{"compound": "Al₂O₃ on InGaZnO₄ (both amorphous)", "system": "In atom (bonded to 5 O at 2.15 to 2.32 Å and 1 N at 2.27 Å; bonded to the added N; 1.1 Å into the amorphous InGaZnO4 from the interface) at an O vacancy with added N (charge +1; 0.1 Å into the amorphous InGaZnO4 from the interface) in a stack", "method": "r2SCAN ΔSCF on HSE06 geometries", "remark": "atoms' shifts narrowly missed their lab check; one small model of the interface; includes a wider rearrangement of the stack", "In 3d binding energy shift relative to the average inside the defect-free amorphous InGaZnO₄ [eV]": 0.04}